B3 AlSb, temperature: 600 by r²SCAN+rVV10 => largest eigenvalue of κ_lat (r2SCAN, phonon BTE, T = 600 K) 22.84 W m-1 K-1, isotopically pure average lattice thermal conductivity at 600 K (r2SCAN, BTE) 23.18 W m-1 K-1, proportion of heat-carrying phonon scattering due to four-phonon interactions in an r2SCAN BTE calculation at 600 K 32.7 %, Λ at κ_cum/κ_L = 0.5 (r2SCAN phonon BTE, 600 K) 140.2 nm, κ_lat along the a axis at 600 K from the phonon Boltzmann equation in r2SCAN 22.84 W m-1 K-1, component of the lattice thermal conductivity tensor along b at 600 K (DFT-r2SCAN, BTE) 22.84 W m-1 K-1
cubic La2O3 [Ia-3], temperature: 600 by r2SCAN meta-GGA => largest eigenvalue of κ_lat (r2SCAN, phonon BTE, T = 600 K) 3.42 W m-1 K-1, isotopically pure average lattice thermal conductivity at 600 K (r2SCAN, BTE) 3.43 W m-1 K-1, proportion of heat-carrying phonon scattering due to four-phonon interactions in an r2SCAN BTE calculation at 600 K 5.5 %, Λ at κ_cum/κ_L = 0.5 (r2SCAN phonon BTE, 600 K) 43.9 nm, κ_lat along the a axis at 600 K from the phonon Boltzmann equation in r2SCAN 3.42 W m-1 K-1, component of the lattice thermal conductivity tensor along b at 600 K (DFT-r2SCAN, BTE) 3.42 W m-1 K-1